Formula, Functional, Remark, Formation energy (against CH4(g) and H2(g)) [eV]
"cyclo[CCCHCHCH](ads) on NbSi₂(101̄2), Si-terminated", optB88-vdW//rev-vdW-DF2, the same calculation in rev-vdW-DF2 missed its lab check; the surface itself rearranges, 5.10